Calculated properties

Formula  Symmetry  Case  Method  Remark  M_tot per cell [μ_B]  Highest spin moment of any atom [μ_B]
ordered In₀.₁₂₅Ga₀.₈₇₅Se  P1, triclinic  neutral Ga vacancy (site 4 of 7), supercell of 32 atoms  PBE+D3(BJ)  doubtful  0.333  0.066